Computed values

We ran HSE06-D3(BJ)//r2SCAN+rVV10 with a ωB97M-V cluster correction on the reaction SiH2Cl2(g) → SiH2Cl* + Cl* (dissociative adsorption) at the two atoms of one dimer (bare Si and bare Si) on otherwise Cl-covered Si(001)-2×1 (2.36 nm² cell) (remark: not checked against measurements) and found that its adsorption energy before reaction (negative if bound) is -0.80 eV and its reaction energy (from the separated reactants to the product) is -2.35 eV.